rocksalt LaN, +1.5% shear, axes [110] and [001] by WC -> E_strain 0.900 meV atom⁻¹, σ_shear 1.054 GPa
Sn2ZrAg2Sr [R3m], (0001) biaxial strain, ε∥ = +1.6%, ε⊥ = 0 by MACE-MPA-0 (machine-learned potential) -> E_strain 5.557 meV atom⁻¹, mean in-plane stress (negative in compression) 2.049 GPa